Simulation summary

LAK on r2SCAN geometries predicts that an O atom (bonded to 2 In and 1 Zn; 2.93 Å from the defect) at an O vacancy (charge 0; the missing O was bonded to 1 In, 1 Ga and 2 Zn; nearest metals In at 1.5 Å, Ga at 1.8 Å, Zn at 2.2 Å, Zn at 2.7 Å and Ga at 3.5 Å) in amorphous InGaZnO4 (cooled at 3 K/ps) (remark: such values missed their lab check; a learned potential made the glass; includes a lasting rearrangement of the glass) has a quadrupole coupling C_Q of ¹⁷O of 4.89 MHz. PBE0-D3(BJ) predicts that gaseous GeMe3(NCO) has a Ge-C distance (centre to ligand) of 1.939 Å, a Ge-N distance (centre to ligand) of 1.855 Å, an intrinsic atomic orbital charge on the central Ge of 1.17 e and a Bader charge on the central Ge of 1.79 e. HSE06 ΔSCF on r2SCAN+rVV10 geometries gives an O atom (bonded to C, and to Si of the surface) of intact adsorbed HCHO on bare Si(100), with buckled dimers (p(2×2)) (coverage 0.85 per nm²) a core-level O 1s binding energy (from the vacuum level of the adsorbate-free surface, calibrated to one measured line) of 536.14 eV. optB88-vdW//rev-vdW-DF2 predicts that CHC(O)CHC(C)O* dissociation to CC(O)CHC(C)O* + H* at the (211) surface of rhodium (remark: the same calculation in rev-vdW-DF2 missed its lab check) has an activation barrier from the adsorbed reactant of 0.62 eV. ωB97M(2)//PBE0-D3(BJ) predicts that the gas-phase reaction [Zr(NHMe)4]2 → 2 Zr(NHMe)4 (remark: not checked against measurements) has a dissociation enthalpy at 298 K of 174.0 kJ/mol. PBE0-D3(BJ)//ωB97X-D3(BJ) predicts that the gas-phase oxidative addition Rh(C2H4)2(acac) + H2O → RhH(C2H4)2(acac)(OH) (acac: acetylacetonate) (remark: the same calculation in ωB97M-V missed its lab check on activation energies) has an activation enthalpy at 298 K (from separated reactants, singlet path) of 155.3 kJ/mol. r2SCAN+rVV10//rev-vdW-DF2 gives the reaction Al(CH3CH(CH2)CH3)3Cl* → Al(CH3CH(CH2)CH3)2Cl* + CH3CH(CH2)CH3* on Al-terminated θ-CuAl2(001) (remark: this method puts whole depositions too far uphill) a reaction energy (each species adsorbed separately) of -0.44 eV. ωB97X-D3(BJ) predicts that gaseous InH2I (name: dihydridoiodoindium) has a harmonic wavenumber (mode 1 of 6 in ascending order) of 221 cm-1, a harmonic wavenumber (mode 2 of 6 in ascending order) of 400 cm-1, a harmonic wavenumber (mode 3 of 6 in ascending order) of 536 cm-1, a harmonic wavenumber (mode 4 of 6 in ascending order) of 593 cm-1, a harmonic wavenumber (mode 5 of 6 in ascending order) of 1900 cm-1 and a harmonic wavenumber (mode 6 of 6 in ascending order) of 1904 cm-1.